Simulation summary

r2SCAN predicts that the Cd<sub>Cu</sub> defect in tetragonal Cu2 Te2 Tl1 (space group I4/mmm, tetragonal) (1 out of 10) has a substitution energy of -0.21 eV.

PBE+D3(BJ) predicts that a nanosheet of rhombohedral Au1 Ga1 S2 (space group R3m, rhombohedral) (4 ML) (remark: doubtful) has a work function of 4.26 eV.

r2SCAN predicts that In4ScAlAs5N (space group P3m1) (remark: doubtful: so small a gap may close between the k-points) has a computed band gap of 0.03 eV.

optB88-vdW predicts that trigonal S3 Sn2 Te1 (space group P3m1, trigonal) has a density of states within about 0.4 eV of the Fermi level of 0.286 states/eV per atom.

PBEsol predicts that Pb3CdTe4 (space group C2/m) (remark: doubtful: the gap is so narrow that the bands may be inverted) has a hole mass (harmonic mean over directions) of 0.137 m_e.

RPBE gives monoclinic Co2 Fe1 Ni2 (space group C2/m, monoclinic) a density of states within about 0.2 eV of the Fermi level of 1.030 states/eV per atom, a spin polarisation near the Fermi level of -70.51 % and a largest spin moment on one atom of 2.545 μB.

PET-OMat-S (machine-learned potential) predicts that the neutral Va<sub>N</sub> defect (next to 3 Al and 1 In) in rhombohedral Al1 In1 N2 (space group R3m, rhombohedral) (relative to the pure elements, supercell of 28 atoms) has a defect formation energy of 2.92 eV.

LDA+U gives a nanosheet of Ga2 Ni1 S4 a largest spin moment on one atom of 1.515 μB.